{"formula": "aqueous HF + H3O⁺ + SnF3-OSn(OH)3 (SnO2 cluster model), intermediate of Sn-O bond cleavage", "case": "3 further explicit waters, etchant at 1 mol/L, its parts already together, a path on which the metal first binds the new group; at this point: with the bond whole and a new group other than water on the metal", "xc": "ωB97M-V/SMD//B3LYP-D4", "WBI of the Sn–O bond to the leaving group": 0.42, "IAO charge on the central Sn atom [e]": 2.13, "IAO charge q(O) of the leaving atom [e]": -0.84}
{"formula": "first intermediate in the aqueous cleavage of the Sn-O bond of Sn(OH)3-OSn(OH)2CH3 (a cluster model of a tin-oxo resist) by HF2⁻", "case": "3 further explicit waters, etchant at 1 mol/L, a path on which the metal first binds the new group; at this point: with the bond whole and a new group other than water on the metal", "xc": "ωB97M-V/SMD//B3LYP-D4", "WBI of the Sn–O bond to the leaving group": 0.35, "IAO charge on the central Sn atom [e]": 1.96, "IAO charge q(O) of the leaving atom [e]": -0.85, "WBI(Sn–F, new bond)": 0.43}
{"formula": "the first transition state in the aqueous cleavage of the Sn-O bond of SnF3-OSn(OH)3 (a cluster model of SnO2) by F⁻", "case": "3 further explicit waters, etchant at 1 mol/L, a path on which the metal first binds the new group; at this point: Sn-F forms and H transfer", "xc": "ωB97M-V/SMD//B3LYP-D4", "WBI of the Sn–O bond to the leaving group": 0.54, "IAO charge on the central Sn atom [e]": 2.11, "IAO charge q(O) of the leaving atom [e]": -0.84, "Wiberg bond order of the Sn–F bond being formed": 0.04}
{"formula": "SnF3–OSn(OH)3 in an aqueous environment", "case": "pre-attack state, target bond denoted by the dash", "xc": "ωB97M-V/SMD//B3LYP-D4", "WBI of the Sn–O bond to the leaving group": 0.82, "IAO charge on the central Sn atom [e]": 2.23, "IAO charge q(O) of the leaving atom [e]": -1.00, "E_HOMO [eV]": -11.684, "E_LUMO (possibly a diffuse state) [eV]": -1.224}
{"formula": "first transition state in the aqueous cleavage of the Sn-O bond of Sn(OH)3-OSn(OH)3 (a cluster model of SnO2) by acetic acid", "case": "3 further explicit waters, etchant at 1 mol/L, a path on which the metal first binds the new group; at this point: Sn-O forms", "xc": "ωB97M-V/SMD//B3LYP-D4", "Wiberg bond order of the Sn–O bond being formed": 0.11}